We ran r²SCAN-D4//ωB97X-D3(BJ) on gaseous SiMe2(SMe) (name: (methanethiolato)dimethylsilicon) (remark: not checked against measurements) and found that its IP_vert is 7.11 eV, its adiabatic ionization energy is 6.10 eV, its electron affinity (vertical) is 0.45 eV, its electron affinity (adiabatic) is 1.11 eV and its negative-ion vertical detachment energy is 1.82 eV.

When Si-doped o-ZrO2 (Pca2₁) at 12.5% of the cation sites, with the dopants layered in successive adjacent cation planes perpendicular to a (Zr28Si4O64 supercell, zero stress) is calculated with r²SCAN+rVV10, the tr(ε^S)/3 (static, relative) is 27.3, the static dielectric constant along the long a axis at fixed strain is 20.2, the static relative permittivity εr along the b axis at constant strain is 27.4 and the static dielectric constant along the polar c axis at fixed strain is 34.2.

We ran HSE06 on r²SCAN geometries on an O atom (bonded to 1 In and 2 Ga; 3.56 Å from the defect) at interstitial H (charge -1; as H on metal; nearest metals In at 1.8 Å, In at 2.8 Å, Zn at 3.1 Å, Ga at 3.1 Å and Zn at 3.3 Å) in non-crystalline InGaZnO4 formed by cooling at 270 kelvin per picosecond (remark: such values missed their lab check; a learned potential made the glass; usually not the lowest form at this charge) and found that its C_Q(¹⁷O) is 5.16 MHz.

When Zr on Hf's site next to interstitial H in monoclinic HfO2 (P21/c) (charge +1) is calculated with DFT (r2SCAN) (remark: such values missed their lab check), the O 1s XPS binding energy shift from the pristine host (initial-state approximation, one atom 3.3 Å away from the defect center) is 0.20 eV, the average change in oxygen 1s binding energy from its perfect-crystal value for 2 atoms 3.4 Å from the defect center (initial-state approximation) is 0.21 eV, the O 1s XPS binding energy shift from the pristine host (initial-state approximation, one atom 3.7 Å away from the defect center) is 0.16 eV, the O 1s XPS binding energy shift from the pristine host (initial-state approximation, one atom 4.2 Å away from the defect center) is 0.34 eV, the O 1s XPS binding energy shift from the pristine host (initial-state approximation, one atom 4.5 Å away from the defect center) is 0.32 eV and the O 1s XPS binding energy shift from the pristine host (initial-state approximation, one atom 4.9 Å away from the defect center) is 0.35 eV.

We ran DFT (r2SCAN) on an In atom (with a share of the trapped electrons; neighbours O at 2.08, 2.09, 2.34 and 2.46 Å; nearest metal Ga at 2.62 Å; 2.65 Å from the defect) at interstitial H (charge -1; as a hydroxyl; nearest metals Zn at 2.4 Å, Zn at 2.5 Å, In at 2.6 Å, In at 2.6 Å and In at 2.7 Å) in In-Ga-Zn oxide (amorphous, 2:1:3 metal atomic ratio) (remark: not checked against measurements; a learned potential made the glass; metals trap two of the electrons, and in HSE06 such forms are almost never as stable as charge +1; includes a lasting rearrangement of the glass; without the cell's charged background, about 0.2 eV higher per unit of positive charge; with the core hole its sign may differ) and found that its In 1s BE shift (initial state only) vs. mean In BE of the defect-free film is 0.51 eV and its defect-induced initial-state shift in the In 1s binding energy of the same atom is 0.12 eV.

When a free-standing (100) film of 6 cation layers cut from polar orthorhombic (Pca21) ZrO2 (polar axis c, bare) is calculated with r²SCAN+rVV10 (remark: not checked against measurements), the average bond length d_avg in cation layer 1 from the surface (mean of both sides of the slab) is 2.056 angstrom, the average bond length d_avg in cation layer 2 from the surface (mean of both sides of the slab) is 2.119 angstrom and the average bond length d_avg in cation layer 3 from the surface (mean of both sides of the slab) is 2.133 angstrom.

When a rearranged form of bare β-Ga2O3(010), after replacing 7.3 O per nm² by S (cell area 1.37 nm²) is calculated with HSE06//r²SCAN+rVV10 (remark: a rebuilt layer, which a real surface needn't reach), the change in vacuum level on surface modification, aligned to the potential in the slab interior is -0.66 eV.

We ran RPBE//r²SCAN+rVV10 on the reaction ScCl* + 2 F* → Sc vacancy + ScF2Cl(g) at a top Sc atom (originally bonded to 6 F) on sixfold-coordinated site on ScF3(100) (cell area 1.62 nm²) (remark: not checked against measurements; includes a rearrangement of the surface; the vacancy's form may be peculiar to r2SCAN+rVV10) and found that its energy required for desorption of the etch product is 4.01 eV.

We ran r²SCAN+rVV10 on one Ca atom on free-standing monolayer 1H-MoS2 with two S vacancies, one in each face and as close as they can be (where it lands) (remark: this method missed its lab check) and found that its vertical distance from the sheet midplane is 2.60 angstrom.

We ran hybrid DFT (HSE06) on trivalent Si center back-bonded to two Si atoms and one O atom near the interface of Si(001)/SiO2/HfO2 (0.5 Å into the Si from interface 4, the lower (001) face of Si against SiO2, total charge 0, reaction: Si-H + H′2 → Si-H′ + HH′) (remark: one path at one site in one model; this method missed its lab check) and found that its TS energy vs. isolated neutral passivated site + H2(g) is 2.18 eV and its final-state energy relative to the isolated neutral passivated site and gas-phase H2 is -0.11 eV.

When the aqueous conversion of [LaF4(H2O)3]⁻ (distorted pentagonal bipyramidal, singlet) to [LaF4(H2O)]⁻ (trigonal bipyramidal, singlet) (reaction balanced with liquid water) is calculated with PBE0-D3(BJ)/SMD//B3LYP-D4 with no outer waters (remark: not checked against measurements), the standard Gibbs free energy change at 25 °C is -18.2 kJ/mol.

When the etch step (*N)2SnF2 + H2O(g) → (*N)SnF2(OH) + *NH (H2O breaking the Sn-N back bond; once the site has reacted with 1 HF; Sn in place of the reacting Si atom; the site also has a dative bond to *NH2) on β-phase Si3N4 (0001) surface functionalized with NH2 at 6.0 groups/nm² and NH at 6.0 groups/nm² (in-plane cell area of 1.50 nm²) is calculated with transition-state theory on r²SCAN+rVV10 (remark: this method missed its lab check on barriers; a higher saddle may lie on the way), the log10 of the rate of passage through the TS in s⁻¹ per free site from the gas-phase reactant at 1 Torr and 250 °C is -3.3, the log10 of the rate of passage through the TS in s⁻¹ per free site from the gas-phase reactant at 1 Torr and 600 °C is -1.4, the log10 of the elementary-step rate constant in s⁻¹ from the adsorbed state at T = 25 °C is -7.1, the log10 of the elementary-step rate constant in s⁻¹ from the adsorbed state at T = 250 °C is 0.8 and the log10 of the elementary-step rate constant in s⁻¹ from the adsorbed state at T = 600 °C is 5.0.